Calculated properties

When gaseous Pt(CO)3(NMe3)⁺ (doublet, cation of: tricarbonyl(trimethylamine)platinum) is calculated with ωB97X-D3(BJ), the maximum C-Pt-N angle is 155 degrees.